perturbation theory (r2SCAN) gives NaCuO2 (C2/m) an AMSET input high-frequency relative permittivity of 5.0. perturbation theory (r2SCAN) predicts that corundum-type Mg4Ta2O9 (P-3c1) (temperature: 300, bands: hse06, carriers: holes, doping: 19) has an AMSET input high-frequency relative permittivity of 3.6. perturbation theory (r2SCAN) predicts that LiSrBi (P63/mmc) (temperature: 600, bands: hse06, carriers: electrons, doping: 19) has an AMSET input high-frequency relative permittivity of 9.8. perturbation theory (r2SCAN) predicts that Y2CBr2 (P-3m1) has an AMSET input high-frequency relative permittivity of 6.7. perturbation theory (r2SCAN) gives calcite-type InBO3 (temperature: 300, bands: hse06, carriers: holes, doping: 19) an AMSET input high-frequency relative permittivity of 3.4. perturbation theory (r2SCAN) predicts that Ba2Mg2GeN4 (Ibam) (temperature: 300, bands: hse06, carriers: electrons, doping: 19) has an AMSET input high-frequency relative permittivity of 5.8. perturbation theory (r2SCAN) gives rhombohedral BaTiO3 (temperature: 300, bands: hse06, carriers: holes, doping: 19) an AMSET input high-frequency relative permittivity of 5.3. perturbation theory (r2SCAN) predicts that ZnBe4S5 (P21) has an AMSET input high-frequency relative permittivity of 5.1. perturbation theory (r2SCAN) predicts that Sr2BeN2 (I4/mmm) (temperature: 300, bands: hse06, carriers: holes, doping: 19) has an AMSET input high-frequency relative permittivity of 5.0. perturbation theory (r2SCAN) predicts that La2O2Te (I4/mmm) (temperature: 300, bands: hse06, carriers: holes, doping: 19) has an AMSET input high-frequency relative permittivity of 6.2. r²SCAN gives Mg3ZnO4 (I4/mmm) (temperature: 300, carriers: holes, doping: 19) an AMSET input high-frequency relative permittivity of 3.4, a static dielectric constant εs (AMSET input) of 12.3, a ħω_po of 78 meV and an AMSET input longitudinal modulus of 330 GPa. perturbation theory (r2SCAN) predicts that Cu2PdWSe4 (P-42m) (temperature: 300, bands: hse06, carriers: electrons, doping: 19) has an AMSET input high-frequency relative permittivity of 8.2.